| Compound | Case | Theory | Force pulling the N atom back toward the surface at 6.23 fs [eV/Å] | Force pulling the N atom back toward the surface at 13.92 fs [eV/Å] | Force pulling the N atom back toward the surface at 24.81 fs [eV/Å] | Force pulling the N atom back toward the surface at 37.88 fs [eV/Å] | Force pulling the N atom back toward the surface at 60.34 fs [eV/Å] | Force pulling the N atom back toward the surface at 88.41 fs [eV/Å] |
|---|---|---|---|---|---|---|---|---|
| initially adsorbate-free Cu(111) slab with N added at an areal density of 9.1 nm⁻² | recoil ejection of N from the surface, PKA: outermost N with 3 N–Cu bonds to the surface, E_PKA = 5.748 eV, direction: outward normal, cell: 0.66 nm², temperature: 0 K, one trajectory | r2SCAN molecular dynamics | 4.49 | 3.51 | 1.91 | 0.91 | 0.20 | 0.07 |